Computed values

SiH₃⁻ formation by dissociative electron capture in gaseous SiH₃(vinyl) with loss of a C₂H₃ radical by CCSD(T)//ωB97X-D3(BJ) (remark: not checked against measurements) => reaction threshold energy from thermochemistry at 0 K 2.70 eV
Hf(NEt2)4 adsorbed on amorphous SiO2 with 4.1 F per nm², molecularly adsorbed at 0.69 per nm² by HSE06-D3//r2SCAN+rVV10 (remark: not checked against measurements; one small patch, and a learned potential made the glass; the surface is metastable, as it has a lower form) => adsorption energy E_ads (negative = exothermic) -1.35 eV
Mo₂N in #141, Mn on the Mo site by PBEsol on r2SCAN geometries (remark: not checked against measurements; the host's order may not be its lowest; the perfect host can distort, which makes this less sure; may not be converged with the cell's size) => solution energy of Mn relative to bulk Mn and bulk Mo 0.08 eV
diamond cubic Si in Fd-3m, Sc on Si's site, in its lowest form at each charge by DD-r2SCAN => (0/-) CTL above the VBM 0.35 eV, pressure coefficient of ε(0/-1) − E_V 13 meV/GPa, d(E_C − E_T)/dp, 0/-1 level -30 meV/GPa
lutetium-doped tetragonal ZrO₂ (space group P42/nmc) with Lu on 6.25% of its cation sites and compensating vacancies on 1.56% of its O sites, fully relaxed Zr₃₀Lu₂O₆₃ supercell, one special quasi-random structure by DFT-HSE06 (remark: not checked against measurements) => calculated energy gap (counting any defect levels) 5.6 eV
pair of neutral Pt and Au atoms in vacuum, lowest state found, repulsive part of V(R), classical collision of moving Au with stationary Pt, lab-frame projectile energy by scalar-relativistic r2SCAN (remark: not checked against measurements) => −(1/N)(dE/dx)_n at E = 201 eV 579 eV Å², −(1/N)(dE/dx)_n at E = 603 eV 1170 eV Å², −(1/N)(dE/dx)_n at E = 2010 eV 2320 eV Å², −(1/N)(dE/dx)_n at E = 6029 eV 4070 eV Å²
SiMe3Cl adsorbed on fluorinated wurtzite ZnO(10-10), with 11.9 F per nm², molecularly adsorbed at 0.75 per nm² by HSE06-D3//r2SCAN+rVV10 (remark: not checked against measurements; the surface is metastable, as it has a lower form; at best metastable, as a reacted form is lower in r2SCAN+rVV10; a bond of the surface opens) => adsorption energy E_ads (negative = exothermic) -0.77 eV
zero-bias junction of w-Al₀.₆₇Sc₀.₃₃N(0001) with Ta-terminated TaC(111) on both sides, 8-cation-layer monodomain film, minority cations ordered in zigzag chains, sharp interfaces, NaCl-type TaC electrodes strained to the film lattice, layer index increasing in the direction of the polarization by r2SCAN+rVV10 (remark: not checked against measurements) => DOS at the Fermi level in cation layer 7 0.011 per eV per cation, DOS at the Fermi level in cation layer 8 0.028 per eV per cation
a shorted capacitor of tetragonal (P4mm) KNbO3 (001) between TiC(001) electrodes, 16 cation planes thick, ending in NbO2 below and KO above, rock-salt TiC strained to fit the film, abrupt single-domain model by LDA on r2SCAN+rVV10 geometries (remark: not checked against measurements; the electrode is strained by up to 8.1%) => energy difference between polarization states (up minus down) 0.08 J m⁻²
InGaZnO4 in P2/m, Fe on Ga's site, Ga and Zn ordered in rows, charge +1, spin 2, about Cs symmetry, nucleus: Fe with 5 O at 1.81 to 1.98 Å, part of the defect and with the most spin by DD-PBE0 on HSE06 geometries => spin-up minus spin-down electron count in the atom's Voronoi cell 3.575 electrons
a Si vacancy near the interface of pseudomorphic Si0.75Ge0.25 on Si(001), 7.5 Å into the Si from interface 1, at a site bonded to 4 Si by DFT-r2SCAN (remark: one site in one model; the same calculation in HSE06 missed its lab check) => trap energy E_T − E_V for the 0/-1 transition, with respect to the Si₀.₇₅Ge₀.₂₅ valence band 0.28 eV, trap energy E_T − E_V for the -1/-2 transition, with respect to the Si₀.₇₅Ge₀.₂₅ valence band 0.41 eV
HCOOH adsorbed on Ru(0001) precovered with 11.8 O per nm², 1.02 nm² cell by rev-vdW-DF2 => q_Bader(ads) 0.08 e, Δφ on adsorption -0.82 eV, harmonic ν_max of the adsorbate 3342 1/cm
NiSi in #62, O at an interstitial site by PBEsol + defect scattering theory (remark: not checked against measurements) => average residual resistivity per at.% over crystal directions, dilute limit 19.3 μΩ cm per at.%
dissociative electron attachment to gas-phase TaI₂ yielding I⁻ and TaI by ωB97M-V//ωB97X-D3(BJ) (remark: not checked against measurements; a ground state's spin is unsure) => reaction threshold energy from thermochemistry at 0 K 0.93 eV
wurtzite AlN in #186, H at an interstitial site paired with an Al vacancy defect, charge -2, Cs symmetry, local vibrational mode: the 2nd highest of 3, a bend or wag of H across its bond to N by HSE06 at r2SCAN's lattice => mode frequency (harmonic) 1015 1/cm
the gas-phase reaction InCl2(OPh) → InCl2 + OPh by a collision-limit estimate on r2SCAN-D4//PBE0-D3(BJ) (remark: not checked against measurements) => log10(k∞,max/s⁻¹) at 200 °C -3.0, log10(k∞,max/s⁻¹) at 300 °C 0.9, log10(k∞,max/s⁻¹) at 400 °C 3.6
C in Fd-3m, Sn migration by the vacancy mechanism, path: the lowest for long-range travel, on C's site, paired with a vacancy of C, charge -2 by DFT-HSE06 (remark: depends on the cell's size; the same calculation in r2SCAN missed its lab check) => volume of migration, defined as +∂E_m/∂p 5.7 Å3, biaxial strain sensitivity of the activation energy for migration, (001) plane, tension positive, signed minimum over orientations -501 meV/%, strain derivative of the migration barrier for biaxial strain in the (001) plane (tensile positive), maximum over orientations 115 meV/%, lowest (signed) strain coefficient of the migration energy among orientations, under uniaxial tension along [110] -248 meV/%, highest change in migration barrier per unit tensile strain over all orientations, uniaxial stress along [110] 352 meV/%
one Pb atom on free-standing monolayer h-BN with an isolated B vacancy, rim-substituted by 3 O atoms by RPBE on r2SCAN+rVV10 geometries (remark: the same calculation in r2SCAN+rVV10 missed its lab check) => E_sheet + E_free atom − E_sheet+atom at the most stable site 0.02 eV, penetration transition-state energy vs. free atom 5.43 eV, energy of the lowest-energy site referenced to the adatom on the pristine sheet -0.01 eV, energy change from an adatom on the pristine sheet to the transition state for crossing the sheet 5.45 eV
hydroxylated monoclinic ZrO₂ (1̄11) surface with a bridging OH density of 4.5 nm⁻², reaction [C6H6N]* + Ru(tmm)(CO)3 → [C6H6N]Ru(tmm)(CO)2* + CO (Ru(tmm)(CO)3 = tricarbonyl(trimethylenemethane)ruthenium) at a full inhibitor layer of aniline (bound by aniline + OH* → C6H6N* + H2O; 2.3 per nm²), less one molecule per cell,, in-plane cell area 1.33 nm², pressure of the gas 10 Pa by transition-state theory on rev-vdW-DF2//r2SCAN+rVV10 (remark: not checked against measurements; an unconfirmed saddle; with estimated vibrations) => log10 of the first-order rate constant for reaction of the adsorbed species, in s⁻¹, at 250 °C -6.6
rutile GeO₂ in #136, Ge vacancy defect, charge 0, spin 1, about Cs symmetry, nucleus: Ge with 6 O at 1.73 to 2.17 Å, 2.96 Å from the atom with the most spin by DFT-HSE06 (remark: a lower, rearranged state exists; the state is in doubt; the ground state is unsure; the isotropic part lacks core polarization) => ⁷³Ge hyperfine principal value A_1 (ordered by increasing magnitude) 5.19 MHz, ⁷³Ge principal hyperfine coupling constant of intermediate magnitude 6.32 MHz, principal ⁷³Ge HFCC of greatest magnitude 6.46 MHz
Al_Zr in the TiN(001)/m-ZrO₂(010)/TiN(001) stack, interface #1, 2.4 Å from the electrode's outermost atomic layer, first shell of 1 N and 6 O, 9.2×10¹³/cm² by LAK (remark: one site in one model) => number of electrons transferred from the defect to the electrode (Bader) -0.32, Bader effective charge of the Al atom (negative = electrons gained) 2.60 e
β-Si3N4(0001) with 6.0 NH2 and 6.0 NH per nm², reaction N-H* + SiHCl3 → N-SiHCl2* + HCl (first ligand exchange), 1.50 nm² cell by transition-state theory on RPBE//r2SCAN+rVV10 (remark: r2SCAN+rVV10 missed its lab check on barriers; a lower path may exist) => log10 r (r in s⁻¹ per free site), from the gas phase at 1 Torr and 100 °C -9.4, log10 r (r in s⁻¹ per free site), from the gas phase at 1 Torr and 200 °C -7.3, log10 r (r in s⁻¹ per free site), from the gas phase at 1 Torr and 300 °C -5.9, log10 r (r in s⁻¹ per free site), from the gas phase at 1 Torr and 400 °C -4.9
AlAs in #216, (111) CTB, rotation twin, stretched equally by 2% along both in-plane directions by HSE06 on r2SCAN geometries => electron potential energy discontinuity at the fault, positive if higher on the cation-face side 0.035 eV
cluster of 5 Sb atoms on a WS₂ monolayer, putative global minimum, unreacted with the surface by rev-vdW-DF2 (remark: the same calculation in r2SCAN+rVV10 missed its lab check) => average adatom–adatom binding energy per atom of the cluster, isolated-adatom reference (positive = attractive) 2.13 eV, adatom detachment energy (one atom, final state an isolated adatom) 1.56 eV, binding energy per atom relative to free atoms (positive = bound) 2.42 eV, E_3 + E_2 − E_N (adsorbed clusters, N the total number of atoms) 2.14 eV
elementary step Ir(PF₃)₃* → Ir(PF₃)₂* + PF₃* on Si-terminated IrSi(011) (b < a < c setting) by rev-vdW-DF2 (remark: the saddle has no imaginary mode on a rigid slab) => Ir-P bond length in the transition state (breaking bond) 3.07 Å, total net Bader charge of the adsorbed species in the TS geometry -0.64 e, ZPE difference between transition state and initial state -0.02 eV
the Si vacancy on Si-terminated C49 HfSi2(021), ideal cut by DFT-PBEsol (remark: not checked against measurements; another, rearranged cut of this plane is lower; this ideal face wouldn't be stable in equilibrium) => effective formation energy for the stoichiometric composition of the bulk at 300 °C, relative to that bulk 0.58 eV
bare W(110), HfCl4 adsorbed on a full inhibitor layer of butanoic acid (bound by nPrCOOH → C4H7O* + O* + ½ H2; 4.0 per nm²), less one molecule per cell,, 1.48 nm² cell, gas at 10 Pa by transition-state theory on optB88-vdW//r2SCAN+rVV10 (remark: not checked against measurements; with estimated vibrations) => log₁₀ of the equilibrium fractional surface coverage of the undissociated molecule at 250 °C, reactions excluded 0.0
cyclo[C(CH3)CH2CH2CHCHCH] adsorbed on Mo(110) by rev-vdW-DF2 => d_min(C–Mo), adsorbate C to surface Mo 2.14 Å, d_min(H–Mo), adsorbate H to surface Mo 1.94 Å, d_max(C-C) within the adsorbate 1.53 Å, C–H bond length in the adsorbate 1.17 Å
gas-phase reaction WCp2H2 + NH3 → WCpH2(NH2) + CpH by ωB97M-V//PBE0-D3(BJ) (remark: not checked against measurements) => ΔrH(298 K) 200.4 kJ mol⁻¹, G(products) − G(reactants) at 298 K and 1 bar 183 kJ mol⁻¹, G(products) − G(reactants) at 500 K and 1 bar 171 kJ mol⁻¹, G(products) − G(reactants) at 700 K and 1 bar 159 kJ mol⁻¹
the gas-phase dissociative electron attachment e⁻ + V(O)Me3 → VMe3⁻ + O by r2SCAN-D4//ωB97X-D3(BJ) (remark: not checked against measurements) => reaction threshold energy from thermochemistry at 0 K 6.13 eV
interstitial O in non-crystalline In-Ga oxide of metal ratio In:Ga = 2:1, at a site where it rests at charge 0 as a peroxide ion, with O bonded to Ga at 2.03 Å, In at 2.17 Å, In at 2.58 Å, and O bonded to Ga at 2.13 Å, In at 2.23 Å, Fermi level at the conduction band minimum, against ½O2 by HISS (remark: a learned potential made the glass; not checked against measurements, and a related check on crystals missed; a single hole may be bound too weakly; one site in one model) => E_form, charge state -1 0.53 eV
single Ir adatom on the Co(101̄0) surface by transition-state theory on r2SCAN+rVV10 with RPBE's prefactor (remark: this method missed its lab check on barriers; the prefactor is assumed, and may be tenfold off) => single-path rate of place exchange between adatom and surface atom at 25 °C 0.029 s⁻¹, single-path rate of place exchange between adatom and surface atom at 100 °C 18 s⁻¹, single-path rate of place exchange between adatom and surface atom at 250 °C 27000 s⁻¹, single-path rate of place exchange between adatom and surface atom at 400 °C 1.6e+06 s⁻¹